Computed values

formula, space group, method, remark, result, experimental value
Sr9Cu2Cd4O14, No. 12, HSE06, -, calculated least direct gap 2.98 eV; density 5.35 g/cm³; energy above competing phases 41 meV/atom, -
NaGa(SO4)2, No. 12, HSE06, -, calculated least direct gap 6.92 eV, -
Na2SiP2, No. 72, HSE06, -, calculated least direct gap 2.03 eV, -
BaPuO3, Pnma, r2SCAN, -, calculated least direct gap 0.78 eV, -
SrCoRuO5, C2/c, HSE06, -, calculated least direct gap 1.95 eV, -
Cu2NiSiO5, C2/c, r2SCAN+U, -, calculated least direct gap 1.26 eV, -
Sr2CrO5, C2/m, r2SCAN+U, -, calculated least direct gap 1.11 eV, -
Ag2HgSiSe4, No. 121, HSE06, -, calculated least direct gap 0.96 eV, -
Cu2MgSiSeS3, No. 8, HSEsol, -, calculated least direct gap 2.71 eV; calculated band gap with spin-orbit coupling 2.71 eV; density 3.86 g/cm³; energy above competing phases 6 meV/atom, -
Ca2NCl, R-3m, r2SCAN, -, calculated least direct gap 2.71 eV, -
CsBaPS4, No. 62, HSE06, -, calculated least direct gap 3.50 eV, -
Li4BeF6, No. 9, HSE06, -, calculated least direct gap 10.30 eV, -
CuMnVO4, Cmcm, r2SCAN+U, -, calculated least direct gap 1.97 eV, -
NiMnF6, R-3, HSE06, -, calculated least direct gap 4.51 eV; density 3.86 g/cm³; energy above competing phases -74 meV/atom, -
Sm2MnTiO6, No. 14, HSE06, 4f levels left out, calculated least direct gap 2.88 eV, -
geikielite (MgTiO3), No. 148, HSE06, -, calculated least direct gap 5.33 eV, band gap = 3.7 eV (298 K)
Ruddlesden-Popper Sr2TiO4, I4/mmm, HSE06, -, calculated least direct gap 3.76 eV; density 5.05 g/cm³; energy above competing phases -11 meV/atom, density = 4.7 g/cm³
RbLiCd3S4, No. 8, r2SCANh, -, calculated least direct gap 2.70 eV; calculated band gap with spin-orbit coupling 2.68 eV; density 4.16 g/cm³; energy above competing phases 10 meV/atom, -
CuSc5S8, No. 216, HSE06, -, calculated least direct gap 2.14 eV; density 3.04 g/cm³; energy above competing phases 36 meV/atom, -
Ga4GeO7, No. 31, HSE06, -, calculated least direct gap 4.37 eV; calculated band gap with spin-orbit coupling 4.12 eV, -
MgZnGe2As4, I-4, HSE06, -, calculated least direct gap 1.13 eV; density 4.67 g/cm³; energy above competing phases 14 meV/atom, -
SrLu2O4, No. 62, HSE06, -, calculated least direct gap 5.30 eV, -
Rb2CaCl4, I4/mmm, HSE06, -, calculated least direct gap 6.40 eV; calculated band gap with spin-orbit coupling 6.26 eV, -
ordered Sr0.75Ca0.25O, No. 221, HSE06, -, calculated least direct gap 4.86 eV, -
Mg2ZnTe3, No. 9, HSE06, -, calculated least direct gap 2.93 eV, -
orthorhombic GdScO3, -, HSE06, -, calculated least direct gap 6.19 eV, -
YAlTe3, Cmc21, HSE06, -, calculated least direct gap 1.60 eV, -
CuScSe2, No. 62, HSE06, -, calculated least direct gap 1.91 eV; calculated band gap with spin-orbit coupling 1.63 eV, -
Ra3CaN2F2, No. 8, HSE06, -, calculated least direct gap 1.93 eV, -
KCuPO4·H2O, No. 14, r2SCAN+U, -, calculated least direct gap 2.46 eV, -
Ag2BeSiS4, I-4, HSE06, -, calculated least direct gap 3.52 eV, -
double perovskite NaLa2TaO6, -, HSE06, -, calculated least direct gap 5.86 eV, -